Within a dielectric-dependent hybrid with spin–orbit coupling, SrZrO3/SrxPb1−xZrO3 (x = 0.5), strained to Sr0.5Pb0.5ZrO3 (001) is found to have a barrier height for holes going from SrZrO3 to Sr0.5Pb0.5ZrO3 of -1.231 eV, a calculated energy gap of SrZrO3 of 5.921 eV and a calculated energy gap of Sr0.5Pb0.5ZrO3 of 4.310 eV.
PbSnO3/KTa0.75Sb0.25O3 on NdScO3(001) was studied in a dielectric-dependent hybrid with spin–orbit coupling, where its barrier height for holes going from PbSnO3 to KTa0.75Sb0.25O3 equals 0.779 eV, its calculated energy gap of PbSnO3 equals 3.064 eV and its calculated energy gap of KTa0.75Sb0.25O3 equals 4.040 eV.
AlxGa1−xN (x = 0.625)/InxGa1−xN (x = 0.25), strained to GaN (0001) was studied in HSE06 with spin–orbit coupling (remark: this method failed a lab check: barrier for holes), where its barrier height for holes going from Al0.625Ga0.375N to In0.25Ga0.75N equals -0.642 eV.
PbHfO3/BiInO3, strained to BaSnO3 (001) was studied in a dielectric-dependent hybrid with spin–orbit coupling, where its barrier height for holes going from PbHfO3 to BiInO3 equals 0.065 eV, its calculated energy gap of PbHfO3 equals 3.327 eV and its calculated energy gap of BiInO3 equals 3.381 eV.